Ge₂HfPt₂ (No. 139)
functional: PBEsol
density of states within about 0.2 eV of the Fermi level: 0.524 states/eV per atom

Co₃Ni₇ (No. 38), uniaxial strain ∥ [100]: +2%
functional: r²SCAN
density of states within about 0.2 eV of the Fermi level: 0.924 states/eV per atom
spin polarisation near the Fermi level: -68.78 %
largest spin moment on one atom: 1.957 μB

PdTe (No. 216)
functional: HSEsol
density of states within about 0.2 eV of the Fermi level: 0.625 states/eV per atom
mean Fermi velocity: 9.575 10⁵ m/s
energy relative to the P63/mmc structure: 299.6 meV/atom

Nb3B4 (Immm)
functional: r2SCAN-L
density of states within about 0.2 eV of the Fermi level: 0.301 states/eV per atom

Co2IrSi2 (P3m1)
functional: PBEsol
density of states within about 0.2 eV of the Fermi level: 0.865 states/eV per atom
spin polarisation near the Fermi level: -17.55 %
largest spin moment on one atom: 1.264 μB

Co₂GeIn (No. 225)
functional: WC
density of states within about 0.2 eV of the Fermi level: 0.438 states/eV per atom
mean Fermi velocity: 4.644 10⁵ m/s
spin polarisation near the Fermi level: 21.28 %
largest spin moment on one atom: 0.689 μB

Si₂Sn₃ (No. 166), +1% (0001) biaxial strain
functional: PBEsol
density of states within about 0.2 eV of the Fermi level: 0.053 states/eV per atom
energy relative to the unstrained cell: 2.070 meV/atom
mean in-plane stress, positive in tension: 1.167 GPa

Al₂Co₅Ir (No. 38)
functional: r2SCAN+rVV10
density of states within about 0.2 eV of the Fermi level: 0.882 states/eV per atom
spin polarisation near the Fermi level: -66.31 %
largest spin moment on one atom: 1.813 μB

P (No. 221), at 10 GPa
functional: LDA
density of states within about 0.2 eV of the Fermi level: 0.288 states/eV per atom
mean Fermi velocity: 16.25 10⁵ m/s

HfTa2Fe3 (P4/mmm)
functional: mBEEF
density of states within about 0.2 eV of the Fermi level: 0.609 states/eV per atom
spin polarisation near the Fermi level: 58.07 %
largest spin moment on one atom: 1.437 μB

BaGa (No. 2)
functional: HISS
density of states within about 0.2 eV of the Fermi level: 0.463 states/eV per atom

BaSrPt2Al3 (Cm)
functional: HSE06
density of states within about 0.2 eV of the Fermi level: 0.368 states/eV per atom

CoNi₄ (No. 166), uniaxial strain ∥ [0001]: +2.4%
functional: r2SCAN-L
density of states within about 0.2 eV of the Fermi level: 1.208 states/eV per atom
spin polarisation near the Fermi level: -74.37 %
largest spin moment on one atom: 1.751 μB

MnGa2Al6 (P-62m), +2% uniaxial strain along [0001]
functional: PBEsol
remark: doubtful
density of states within about 0.2 eV of the Fermi level: 0.367 states/eV per atom

AsSSc₂ (No. 166)
functional: HSE06
density of states within about 0.2 eV of the Fermi level: 0.299 states/eV per atom
mean Fermi velocity: 7.604 10⁵ m/s

Ca₃MgZn₃ (No. 44)
functional: SOGGA11
density of states within about 0.2 eV of the Fermi level: 0.712 states/eV per atom